Calculated properties

SiC (carborundum) (F-43m), interstitial B at the core of the pure-edge Lomer dislocation with Si core atoms, Burgers vector 1/2⟨110⟩, line along ⟨110⟩, glide plane (001), core structure: 5/7 ring, one defect per 12.3 Å of line; r2SCAN meta-GGA (remark: this method missed its lab check in Si; the crystal between the cell's cores is strongly sheared); segregation energy to the dislocation with E_F at VBM + 0.34 eV, sign chosen so that positive means attraction 3.11 eV; segregation energy to the dislocation with E_F at VBM + 1.66 eV, sign chosen so that positive means attraction 4.78 eV
Si (Fd-3m), interstitial Ag at the Frank partial of interstitial type, Burgers vector 1/3⟨111⟩, line along ⟨110⟩, fault plane (111), core structure: 5/7 ring, with every atom fourfold, one defect per 15.4 Å of line; r2SCAN meta-GGA (remark: this method missed its lab check); segregation energy to the dislocation for charge state +1, sign chosen so that positive means attraction 1.05 eV
GaAs (gallium monoarsenide) (F-43m), Ga-site C at the As core of the vacancy-type Frank partial dislocation, Burgers vector 1/3⟨111⟩, line along ⟨110⟩, fault plane (111), lowest core structure found, one defect per 16.0 Å of line; r2SCAN meta-GGA (remark: this method missed its lab check in Si; the clean core has a lower form, which was corrected for); segregation energy to the dislocation with E_F at VBM + 0.09 eV, sign chosen so that positive means attraction 1.03 eV; segregation energy to the dislocation with E_F at VBM + 0.85 eV, sign chosen so that positive means attraction 1.69 eV